- monoclinic Au₃Ag₂In₂ in C2/m, (001) facet, thickness t = 12.9 Å: MS-PBEl DOS near EF (about ±0.2 eV) 0.298 states/eV per atom
- orthorhombic ScPd in Cmcm: r²SCAN DOS near EF (about ±0.2 eV) 0.654 states/eV per atom, average vF 4.433 10⁵ m/s
- orthorhombic Sc₃Pt₂Al in Immm, (100) facet, thickness t = 7.1 Å: r2SCAN+SOC DOS near EF (about ±0.2 eV) 0.655 states/eV per atom
- HfSi2 in P6222: r2SCAN+D3(BJ)-ATM DOS near EF (about ±0.2 eV) 0.326 states/eV per atom
- CaLa2Ni4Ga2 in C2/m, (010) surface, 8.3 Å film: GGA-PBEsol DOS near EF (about ±0.2 eV) 0.853 states/eV per atom
- tetragonal PdNiP in P4/nmm: r²SCAN DOS near EF (about ±0.2 eV) 0.647 states/eV per atom
- cubic Se in Pm3̄m, (111) facet, thickness t = 12.9 Å: DFT-LDA (remark: doubtful) DOS near EF (about ±0.2 eV) 0.439 states/eV per atom
- tetragonal Pd₄As in P4̄2₁c: HSE DOS near EF (about ±0.2 eV) 0.437 states/eV per atom
- orthorhombic Y₂PdGe in Amm2, (010) facet, thickness t = 7.7 Å: r²SCAN DOS near EF (about ±0.2 eV) 0.659 states/eV per atom
- tetragonal HfZr₄C₄N in I4/mmm: HISS DOS near EF (about ±0.2 eV) 0.110 states/eV per atom
- Pt₆Ni₂Al, slab cut parallel to the (001) plane, about 8 Å thick, orientation given in the ordered crystal's axes, with palladium in place of the outermost platinum: HSE DOS near EF (about ±0.2 eV) 0.406 states/eV per atom, degree of spin polarisation around EF -17.62 %, largest on-site spin moment 1.424 μB
- rhombohedral AgCu₂Al₄ in R3̄m: DFT-LDA DOS near EF (about ±0.2 eV) 0.279 states/eV per atom